Calculated properties

[r2SCAN+U] VSbP2O8 (space group P21/m, no. 11): Sb NQCC (absolute value) = 359 MHz, highest nuclear quadrupole resonance frequency of antimony = 106 MHz
[r²SCAN] Pt3Ni3Nb2 (space group R32, no. 155): Nb 4d contribution to N(EF) in states per eV per Nb atom = 0.67, Ni 3d contribution to N(EF) in states per eV per Ni atom = 0.69, Pt 5d contribution to N(EF) in states per eV per Pt atom = 0.34
[r²SCAN] Sc2Cr4Al3C3 (space group C2/c): elastic stiffness C11 = 306 GPa, elastic stiffness C12 = 55.0 GPa, elastic stiffness C13 = 66.2 GPa, elastic stiffness C22 = 303 GPa, elastic stiffness C23 = 68.2 GPa, elastic stiffness C33 = 265 GPa
[r²SCAN] In3RhMgY (space group Pmma, no. 51): unscreened intraband plasma energy = 3.86 eV, unscreened plasma energy (minimum over polarisation directions) = 3.66 eV, lowest plasmon energy = 12.71 eV, percentage of solar radiation absorbed by an opaque slab = 43 %, daylight transmittance of a 10 nm film = 17 %, width of the hyperbolic region = 0.00 eV
[r2SCAN+rVV10] InBr2Cl (space group Cm, no. 8): formation energy from the elements = -1.16 eV/atom
[r2SCAN+U] CuUF6 (space group P-1): average net Bader charge per Cu atom = 1.39 e, average net Bader charge per U atom = 2.92 e, average net Bader charge per F atom = -0.72 e
[r2SCAN+U] Mn2KRb2F7 (space group I4/mmm, no. 139): net spin moment = 0.00 μB per atom
[r2SCAN+rVV10] GaK4Br7 (space group C2, no. 5): energy separation ΔE to the next valence band = 0.12 eV
[r²SCAN] AuFe4Hf (space group F-43m, no. 216): saturation magnetization = 1.28 T, degree of spin polarisation at the Fermi energy = 9 %
[r2SCAN+U] MgFeAl6Si2O12(BO3)2 (space group Pmc21): occupation n_2p per B atom = 1.1, occupied B 2p band center relative to the valence band maximum = -6.98 eV, occupation n_2p per O atom = 5.2, occupied O 2p band center relative to the valence band maximum = -4.90 eV
[r²SCAN] Mn5Ta4Sc (space group P4/mmm, no. 123): logarithmic volume derivative of the magnetic moment = 1.28, K = 152 GPa
[r²SCAN] Ti5MoGa2 (space group P-4m2): net spin moment = 0.27 μB per atom
[r²SCAN] MoTe2O7 (space group P21/c, no. 14): energy separation ΔE to the next valence band = 0.00 eV
[r²SCAN] ordered Cu3Ge0.75Si0.25 (space group P4/mmm, no. 123): Re εr at 633 nm wavelength = -18, imaginary permittivity ε″ at 633 nm = 5.7
[r²SCAN] Rh2CoZr3 (space group Cmmm, no. 65): Zr 4d contribution to N(EF) in states per eV per Zr atom = 0.62, Co 3d contribution to N(EF) in states per eV per Co atom = 0.23, Rh 4d contribution to N(EF) in states per eV per Rh atom = 0.55
[r²SCAN] CaY2S4 (space group Pnma): average electron effective mass = 0.52 m_0
[r²SCAN] CaNiAg (space group Imma): computed band gap Eg = 0.00 eV
[r2SCAN shifted to the HSE06 gap] Ag5KCl6 (space group C2/m, no. 12): direct absorption onset at α = 1 μm⁻¹ = 4.12 eV, computed offset of the absorption onset above the band gap = 1.17 eV, direct absorption onset at α = 10 μm⁻¹ = 4.80 eV, direct optical absorption coefficient α at λ = 589 nm = 0.00 per μm, ideal solar conversion efficiency of a 0.5 micron thick PV cell without phonon-assisted absorption = 0.3 %
[r2SCAN+rVV10] Mg2K3Br7 (space group Cmmm, no. 65): minimum magnesium–bromine bond distance d_min = 2.59 angstrom, minimum potassium–bromine bond distance d_min = 3.43 angstrom
[r²SCAN] CoCu3Se4 (space group P-43m, no. 215): net spin moment = 0.00 μB per atom
[r2SCAN+rVV10] TbPr2Na3Te6 (space group C2/m, no. 12): occupation n_5d per Pr atom = 1.9, occupation n_5d per Tb atom = 1.9, occupation n_5s per Te atom = 1.7, occupied Te 5s band center relative to the valence band maximum = -10.11 eV, occupation n_5p per Te atom = 4.8, occupied Te 5p band center relative to the valence band maximum = -1.67 eV
[HSE06] TiCr3Na3O8 (space group R-3m, no. 166): computed Eg (direct) = 4.15 eV
[r²SCAN] Sr2PtZnN (space group P21/m): computed Eg^SOC = 0.00 eV
[r²SCAN] Al3Pd2La (space group Cmcm, no. 63): formation energy from the elements = -0.84 eV/atom
[r²SCAN] TlOsSc2 (space group P4/mmm, no. 123): (ρλ)_max (worst transport axis) = 23.1 ×10⁻¹⁶ Ω m²
[r²SCAN] AlGdH6 (space group R-3m, no. 166): formation energy from the elements = -0.36 eV/atom
[r2SCAN+rVV10] Au2La3As4 (space group C2/m, no. 12): average net Bader charge per La atom = 1.65 e, average net Bader charge per Au atom = -0.43 e, average net Bader charge per As atom = -1.02 e
[r2SCAN+rVV10] C16H16N2O4S (space group P21, no. 4): mh* along a = 2.9 m_0, mh* along b = 4.5 m_0
[r2SCAN+U] RbNa2CeBr6 (space group R3): V/N = 35.3 Å³/atom
[r²SCAN] TaRh2Ir8 (space group C2/m): reflectance at 450 nm = 69 %, reflectance at 550 nm = 71 %, reflectance at 633 nm = 74 %, reflectance at 650 nm = 74 %
[r2SCAN+U] Sr3BiFe2O9 (space group P-3m1): magnitude of the spin contribution to the iron magnetic moment in the presence of SOC = 3.72 μ_B
[r²SCAN] ordered K2ZnSn0.5Ge0.5 (space group Amm2, no. 38): average net Bader charge per K atom = 0.73 e, average net Bader charge per Zn atom = -0.24 e, average net Bader charge per Sn atom = -1.22 e, average net Bader charge per Ge atom = -1.23 e